Computed values

According to B2GP-PLYP-D3(BJ)//ωB97X-D3(BJ), electron ionization of gaseous Al(NH2)3 with neutral loss of Al(NH2)2 to leave NH2⁺ and 2 free electrons (remark: not checked against measurements) has a thermochemical reaction threshold ΔE(0 K) of 15.63 eV.
According to transition-state theory on r2SCAN+rVV10, the reaction C3H9OSi* + H* → C3H10OSi at a full inhibitor layer of chlorotrimethylsilane (bound by SiMe3Cl + H* → SiC3H9* + HCl; 2.5 per nm²) on a-HfO2 with an OH site density of 6.7 sites/nm² (supercell area of 1.19 nm²) (remark: this method missed its lab check on layers' densities and losses; one patch of a glass that a learned potential made) has an Arrhenius activation energy in the forward direction at 250 °C of 0.71 eV, a log10 of the forward Arrhenius prefactor in s⁻¹ at 250 °C of 12.4, a log10[k₊ (s⁻¹)] for the forward reaction at 250 °C of 5.6, an E_A (Arrhenius) for volatile product desorption at 250 °C of 1.41 eV, a log10 A (s⁻¹) for desorption of the gaseous product at 250 °C of 18.4 and a lg(k_des/s⁻¹) for gaseous product desorption, T = 250 °C of 4.9.
At the r2SCAN level, amorphous TaC (nspin = 1, connectivity from covalent radii with 0.45 Å tolerance on their sum) (remark: a learned potential made the glass) shows an average C–C bond length of 1.45 Å, an average C-Ta interatomic distance between neighbors of 2.25 Å and an average Ta–Ta bond length of 3.19 Å.
According to r2SCAN+rVV10, S-site Ag in free-standing 2H-WS2 single layer (remark: such values missed their lab check) has a donor level (0/1+) above E_v of 0.75 eV, a donor level (0/1+) below E_c of 1.22 eV, a (+1/0) charge transition level relative to the vacuum level of -5.20 eV, an acceptor level (1-/0) above E_v of 1.83 eV, an acceptor level (1-/0) below E_c of 0.14 eV and a (0/-1) charge transition level relative to the vacuum level of -4.12 eV.